We ran DFT (PBE) on a free-standing 2D crystal of HfZrP2ICl and found that its valence band maximum below the vacuum level is 5.56 eV. When a (11-20) slab of MgGeN2 (magnesium germanium nitride) (space group P3m1) (8.1-Å-thick slab) is calculated with DFT (PBE), the valence band maximum below the vacuum level is 4.93 eV. When Cd2Zn3S3Se2(11-20) (space group R3m) (3.9-Å-thick slab) is calculated with DFT-LDA, the valence band maximum below the vacuum level is 6.14 eV. We ran DFT (PBE) on a (0001) slab of indium copper oxide (InCu3O2) (space group R-3m) (13.0-Å-thick slab) and found that its valence band maximum below the vacuum level is 4.25 eV. We ran DFT (r2SCAN) on a free-standing 2D crystal of Cu2WP2Cl2 (remark: doubtful) and found that its valence band maximum below the vacuum level is 4.63 eV. When B2NP(11-20) (space group P3m1) (10.1-Å-thick slab) is calculated with DFT (PBEsol), the valence band maximum below the vacuum level is 4.57 eV. We ran PBE+D3 on SiGe2N4(010) (space group P2_1/m) (7.6-Å-thick slab) and found that its valence band maximum below the vacuum level is 5.89 eV. When a sheet of Sb4S3Te3 (space group Cm) (2 layers) is calculated with HSE06@PBE (remark: doubtful), the valence band maximum below the vacuum level is 5.81 eV. When a (11-20) slab of indium gallium aluminum arsenide (InGaAlAs3) (space group P3m1) (8.2-Å-thick slab) is calculated with HSE06@PBE, the valence band maximum below the vacuum level is 5.47 eV. We ran vdW-DF2 on KCaCO3F(11-20) (space group P-6m2) (10.3-Å-thick slab) and found that its valence band maximum below the vacuum level is 5.89 eV. When Ga3As2Sb(100) (space group Imm2) (8.3-Å-thick slab) is calculated with PBE0@PBE, the valence band maximum below the vacuum level is 5.49 eV. When Ga3PAsSb(010) (space group Cm) (6.2-Å-thick slab) is calculated with DFT (PBE), the valence band maximum below the vacuum level is 4.96 eV.